r2SCAN run on LaFeCuAl5 (Imm2) finished: distance between the nearest iron and aluminum atoms = 2.33 Å, distance between the nearest copper and aluminum atoms = 2.37 Å, distance between the nearest lanthanum and copper atoms = 3.20 Å
r2SCAN+rVV10 shifted to the HSE06 gap run on NaIn2NpBr6 (R3, #146) finished: photon energy at which the direct absorption coefficient reaches 1 μm⁻¹ = 4.45 eV, theoretical absorption onset relative to the band gap = 0.85 eV, photon energy at which the direct absorption coefficient reaches 10 μm⁻¹ = 4.81 eV, α_dir(589 nm) = 0.00 per μm, theoretical maximum power conversion efficiency of a 0.5 μm thick solar cell from direct absorption = 0.2 %
r2SCAN run on Ti2TaNb5 (I4/mmm, #139) finished: unsigned quadrupole coupling constant (QCC) of Ta = 376 MHz, highest zero-field quadrupole resonance frequency of the Ta nuclei = 75.2 MHz
r2SCAN run on Au4SiBi (Cmcm, #63) finished: distance between the nearest gold and silicon atoms = 2.44 Å, distance between the nearest gold and bismuth atoms = 2.98 Å
r2SCAN run on RhPtGaAl (P4mm, #99) finished: σ_abs/V for a small spherical nanoparticle in water at λ = 400–700 nm = 23 μm²/μm³, σ_abs/V for a small spherical nanoparticle in water at λ = 700–1350 nm = 5.5 μm²/μm³
r2SCAN shifted to the HSE06 gap run on SrLa3MgAlO8 (Amm2, #38) finished: refractive index in the long-wavelength limit = 1.99, ε∞ = 3.97, refractive index at a wavelength of 589 nm = 2.03, optical anisotropy Δn in the long-wavelength limit = 0.058, birefringence at 589 nm = 0.060, Abbe number Vd = 41
r2SCAN+rVV10 run on C16H11N2OP (P-1, #2) finished: enthalpy of formation = -0.04 eV/atom
r2SCAN run on Ti2NbCu2Zn5 (P4/mbm, #127) finished: CIELAB lightness = 80, a* = 1, color parameter b* = 3, C* = 3